Computed values

With r2SCAN + one-dimensional multiphonon theory with HSE06 coupling, we obtain for Se on O's site in InGaZnO4 (P2/m) (with its cations ordered, on the O site with 2 Ga + 2 Zn neighbours at a mean 2.03 Å, net spin 1 μB at charge +1 and 0 μB at charge 0, in a metastable form at charge 0) (remark: one charge is never the lowest (negative U); depends on where the coupling is taken; such values missed their lab check badly, and real capture can be far faster) a direct multiphonon capture cross-section at 300 K (hole capture at charge 0) of 4.6e-15 cm². Calculations on interstitial B in 4H-SiC (P63mc) (net spin 0 μB at charge +3 and 1 μB at charge +2, in a metastable form at charge +3) with HISS + one-dimensional multiphonon theory with HSE06 coupling (remark: other routes probably dominate; the repulsion is overstated; such values missed their lab check badly, and real capture can be far faster) yield a direct multiphonon capture cross-section at 300 K (hole capture at charge +2) of 2.3e-23 cm². Calculations on antimony substituting for gallium ($\mathrm{Sb_{Ga}}$) in GaN (net magnetization 1 μB (q = +1), 0 μB (q = 0)) with r2SCAN + one-dimensional multiphonon theory with HSE06 coupling (remark: one vibration describes it poorly; from an extrapolated curve; other routes probably dominate; such values missed their lab check badly, and real capture can be far faster) yield a direct multiphonon capture cross-section at 300 K (hole capture at charge 0) of 8.5e-21 cm². Calculations on a pair made of a vacancy and oxygen at an interstitial site ($\mathrm{V_{Si}}$–$\mathrm{O_{i}}$) in Si (net magnetization 0 μB (q = 0), 1 μB (q = -1)) with HISS + one-dimensional multiphonon theory with HSE06 coupling (remark: a lower electronic state was found; such values missed their lab check badly, and real capture can be far faster) yield a direct multiphonon capture cross-section at 300 K (electron capture at charge 0) of 2.8e-15 cm². With HISS + one-dimensional multiphonon theory with HSE06 coupling, we obtain for Hg on Zr's site in monoclinic ZrO2 (P21/c) (net spin 1 μB at charge -1 and 0 μB at charge -2) (remark: one charge is never the lowest (negative U); the carrier changes its orbital on the way; the host also self-traps holes; from an extrapolated curve; other routes probably dominate; near or past the s-wave limit, so it only shows fast capture; depends on where the coupling is taken; such values missed their lab check badly, and real capture can be far faster) a direct multiphonon capture cross-section at 300 K (hole capture at charge -2) of 3.8e-15 cm². With HSE06 + one-dimensional multiphonon theory, we obtain for a vacancy of Ga in β-Ga2O3 (C2/m) (on the Ga site with 4 O neighbours at a mean 1.84 Å, net spin 1 μB at charge -2 and 0 μB at charge -3, in a metastable form at charge -3) (remark: one charge is never the lowest (negative U); an unsure charge correction; the host also self-traps holes; from an extrapolated curve; other routes probably dominate; near or past the s-wave limit, so it only shows fast capture; such values missed their lab check badly, and real capture can be far faster) a direct multiphonon capture cross-section at 300 K (hole capture at charge -3) of 9.7e-16 cm², a direct multiphonon capture cross-section at 150 K (hole capture at charge -3) of 6e-16 cm², a direct multiphonon capture cross-section at 450 K (hole capture at charge -3) of 2.2e-15 cm², a direct multiphonon capture coefficient at 300 K (hole capture at charge -3) of 5.9e-09 cm³/s and an activation energy of the capture cross-section near 300 K (hole capture at charge -3) of 0.04 eV. With HSE06 + one-dimensional multiphonon theory, we obtain for nickel substituting for aluminum ($\mathrm{Ni_{Al}}$) in AlN (net magnetization 2 μB (q = -1), 1 μB (q = -2)) (remark: other routes probably dominate; such values missed their lab check badly, and real capture can be far faster) a direct multiphonon capture cross-section at 300 K (electron capture at charge -1) of 1.6e-19 cm², a direct multiphonon capture cross-section at 150 K (electron capture at charge -1) of 3.7e-20 cm², a direct multiphonon capture cross-section at 450 K (electron capture at charge -1) of 3.1e-19 cm², a direct multiphonon capture coefficient at 300 K (electron capture at charge -1) of 3.4e-12 cm³/s and an activation energy of the capture cross-section near 300 K (electron capture at charge -1) of 0.05 eV. With HSE06 + one-dimensional multiphonon theory, we obtain for platinum at an interstitial site ($\mathrm{Pt_{i}}$) in beta-Si$_3$N$_4$ (No. 176) (net magnetization 0 μB (q = +2), 1 μB (q = +1)) (remark: the spin is unsure; a lower electronic state was found; such values missed their lab check badly, and real capture can be far faster) a direct multiphonon capture cross-section at 300 K (hole capture at charge +1) of 1.8e-20 cm², a direct multiphonon capture cross-section at 150 K (hole capture at charge +1) of 1.4e-21 cm², a direct multiphonon capture cross-section at 450 K (hole capture at charge +1) of 5.2e-20 cm², a direct multiphonon capture coefficient at 300 K (hole capture at charge +1) of 2.1e-13 cm³/s and an activation energy of the capture cross-section near 300 K (hole capture at charge +1) of 0.08 eV. Calculations on a pair made of nitrogen substituting for oxygen and hydrogen at an interstitial site ($\mathrm{N_{O}}$–$\mathrm{H_{i}}$) in baddeleyite-type HfO$_2$ (O site surrounded by 4 Hf atoms averaging 2.20 Å away, m$_{tot}$(q = -1) = 1 μB, m$_{tot}$(q = -2) = 0 μB, q = -1 not in its ground-state configuration) with DD-r2SCAN + one-dimensional multiphonon theory with HSE06 coupling (remark: one charge is never the lowest (negative U); the pair isn't bound at some charges; the host also self-traps holes; from an extrapolated curve; other routes probably dominate; near or past the s-wave limit, so it only shows fast capture; such values missed their lab check badly, and real capture can be far faster) yield a direct multiphonon capture cross-section at 300 K (hole capture at charge -2) of 5.2e-19 cm². Calculations on a vacancy on the hafnium sublattice ($\mathrm{V_{Hf}}$) in zircon-type HfSiO$_4$ (net magnetization 1 μB (q = -3), 0 μB (q = -4)) with HISS + one-dimensional multiphonon theory with HSE06 coupling (remark: one charge is never the lowest (negative U); the carrier changes its orbital on the way; from an extrapolated curve; other routes probably dominate; near or past the s-wave limit, so it only shows fast capture; such values missed their lab check badly, and real capture can be far faster) yield a direct multiphonon capture cross-section at 300 K (hole capture at charge -4) of 2.2e-14 cm². Calculations on titanium at an interstitial site ($\mathrm{Ti_{i}}$) in Ge (net magnetization 2 μB (q = +2), 3 μB (q = +1)) with r2SCAN + one-dimensional multiphonon theory with HSE06 coupling (remark: one charge would lose its carrier to a band; from an extrapolated curve; other routes probably dominate; such values missed their lab check badly, and real capture can be far faster) yield a direct multiphonon capture cross-section at 300 K (electron capture at charge +2) of 1.3e-24 cm². With HISS + one-dimensional multiphonon theory with HSE06 coupling, we obtain for rhodium substituting for zinc ($\mathrm{Rh_{Zn}}$) in ZnO (net magnetization 1 μB (q = +2), 2 μB (q = +1)) (remark: such values missed their lab check badly, and real capture can be far faster) a direct multiphonon capture cross-section at 300 K (hole capture at charge +1) of 1.6e-17 cm². Calculations on platinum substituting for hafnium ($\mathrm{Pt_{Hf}}$) in HfZrO$_4$ (No. 7) (net magnetization 1 μB (q = -5), 0 μB (q = -6)) with r2SCAN + one-dimensional multiphonon theory with HSE06 coupling (remark: it has rearranged away from the named sites; one charge is never the lowest (negative U); an unsure charge correction; the repulsion is overstated; such values missed their lab check badly, and real capture can be far faster) yield a direct multiphonon capture cross-section at 300 K (electron capture at charge -5) of 1.3e-22 cm². Calculations on nickel substituting for indium ($\mathrm{Ni_{In}}$) in bixbyite In$_2$O$_3$ (No. 206) (In sublattice position coordinated by 6 O atoms, mean separation 2.18 Å, total spin magnetization 0 μB (charge state +1), 1 μB (charge state 0)) with DD-r2SCAN + one-dimensional multiphonon theory with HSE06 coupling (remark: a lower electronic state was found; the host also self-traps holes; other routes probably dominate; such values missed their lab check badly, and real capture can be far faster) yield a direct multiphonon capture cross-section at 300 K (hole capture at charge 0) of 3.1e-16 cm². Calculations on carbon substituting for oxygen ($\mathrm{C_{O}}$) in alpha-quartz SiO$_2$ (overall spin moment 1 μB when the defect charge is +1, 2 μB when it is 0, metastable arrangement when it is +1) with DD-r2SCAN + one-dimensional multiphonon theory with HSE06 coupling (remark: one charge is never the lowest (negative U); such values missed their lab check badly, and real capture can be far faster) yield a direct multiphonon capture cross-section at 300 K (hole capture at charge 0) of 8.1e-21 cm². Calculations on Rh on Si's site in zinc-blende SiGe (F-43m) (an ordered alloy, net spin 0 μB at charge +1 and 1 μB at charge 0) with HSE06 + one-dimensional multiphonon theory (remark: the same atoms are lower as another defect; from an extrapolated curve; other routes probably dominate; such values missed their lab check badly, and real capture can be far faster) yield a direct multiphonon capture cross-section at 300 K (electron capture at charge +1) of 4.2e-21 cm², a direct multiphonon capture cross-section at 150 K (electron capture at charge +1) of 1.5e-24 cm², a direct multiphonon capture cross-section at 450 K (electron capture at charge +1) of 1.9e-19 cm², a direct multiphonon capture coefficient at 300 K (electron capture at charge +1) of 8.5e-14 cm³/s, an activation energy of the capture cross-section near 300 K (electron capture at charge +1) of 0.27 eV and a direct multiphonon capture cross-section at 300 K (hole capture at charge 0) of 1.9e-17 cm². With HISS + one-dimensional multiphonon theory with HSE06 coupling, we obtain for cobalt at an interstitial site ($\mathrm{Co_{i}}$) in α-Al$_2$O$_3$ (No. 167) (net magnetization 2 μB (q = +1), 1 μB (q = 0)) (remark: one charge is never the lowest (negative U); a lower electronic state was found; other routes probably dominate; such values missed their lab check badly, and real capture can be far faster) a direct multiphonon capture cross-section at 300 K (electron capture at charge +1) of 4.3e-21 cm². Calculations on Ag on Ti's site in rutile TiO2 (P42/mnm) (net spin 1 μB at charge 0 and 0 μB at charge -1, in a metastable form at charge 0) with r2SCAN + one-dimensional multiphonon theory with HSE06 coupling (remark: the spin is unsure; the carrier changes its orbital on the way; depends on the cell's size; from an extrapolated curve; such values missed their lab check badly, and real capture can be far faster) yield a direct multiphonon capture cross-section at 300 K (electron capture at charge 0) of 4.5e-20 cm².